DFT results

[r2SCAN+U+rVV10] CsMnICl6 [No. 5]: conduction-band effective mass = 8.00 mₑ
[r2SCAN] RuPtP [Pnma]: mean interband ε″ (800–2500 nm) = 32
[r2SCAN + SOC] HfSnTe3 [No. 62]: energy separation of the spin-split valence bands = 0.00 meV, valence-band spin-splitting coefficient α = 0.00 eV Å, CB spin splitting = 0.00 meV, linear spin-splitting coefficient of the conduction band = 0.00 eV Å
[r2SCAN] ScNi8 [No. 139]: on-site magnetic moment m_Sc = -0.14 Bohr magnetons
[r2SCAN] TaRhB [No. 63]: atomisation energy per atom including spin-orbit effects = 6.99 eV per atom
[r2SCAN + SOC] Sr2AlRuO6 [No. 166]: magnetic anisotropy energy density = -0.36 MJ/m³, magnetocrystalline energy = -0.27 meV per magnetic atom
[r2SCAN] TiNiPdCu [No. 119]: atomic volume = 12.9 Å³/atom
[r2SCAN] Ni12InSb3 [No. 123]: CIELAB lightness L* = 82, CIE 1976 a* coordinate = 1, CIE b* = 12, C*_ab = 12
[r2SCAN] SrAgAs [No. 189]: ε_2^inter(3 eV) = 15, ε_2^inter(5 eV) = 6.0
[r2SCAN] ScAlSi2 [No. 119]: ε_2^inter(0.5 eV) = 23, ε_2^inter(0.75 eV) = 44, ε_2^inter(1 eV) = 54, ε_2^inter(1.25 eV) = 41, ε_2^inter(1.5 eV) = 39, ε_2^inter(2 eV) = 39
[r2SCAN] La3CF5 [C2/c]: Pugh ratio (K/G) = 2.23, v_l = 4.95 km/s, transverse acoustic velocity = 2.62 km/s, Debye velocity = 2.93 km/s, Debye temperature θ_D = 338 K, κ_L,min = 0.85 W/(m K)
[r2SCAN+U] PbMn(PO4)2 [No. 12]: hole mass along the b-axis = 1.6 mₑ, m*_h (13° off [10−1]) = 2.5 mₑ, m*_h (9° off [101]) = 22 mₑ